Task: estimate the r2SCAN+SOC result for HfTiTe4 [P-4m2].
Answer: theoretical band gap 0.00 eV

Q: What does DFT-PBEsol give for CdZnW2O6 [R3]?
A: The theoretical band gap is 0.00 eV.

Q: What does DFT-PBEsol give for indium phosphide [P4/mmm] (remark: doubtful)?
A: The DOS within ~0.2 eV of EF is 0.496 states/eV per atom and the Fermi velocity averaged over the Fermi surface is 10.65 10⁵ m/s.

Q: What does PET-MAD-S 1.6 (machine-learned potential) give for BST50 [R3m] (-1% biaxial strain in the (0001) plane)?
A: The total energy per atom referenced to zero strain is 2.554 meV atom⁻¹ and the average in-plane stress (tensile positive) is -3.389 GPa.

Q: What does DFT-PBE give for alpha-germanium telluride?
A: The theoretical minimum vertical band gap is 0.526 eV.

Task: estimate the DFT-PBE result for Sr3Ti2SnO9 [P4/mmm].
Answer: electron band mass 0.61 m_0

Task: estimate the PBE+D3(BJ) result for wurtzite aluminum phosphide [P63mc].
Answer: modulus of rigidity (Hill average) 47.12 GPa, Young's modulus (Voigt–Reuss–Hill average) 119.8 GPa, C11 156.7 GPa, C12 59.99 GPa and C13 43.11 GPa

Q: What does MACE-MPA-0 (machine-learned potential) give for SrMgCuBi2 [P3m1] (remark: without LO-TO splitting)?
A: The highest-frequency Γ mode without LO–TO splitting is 239 cm-1.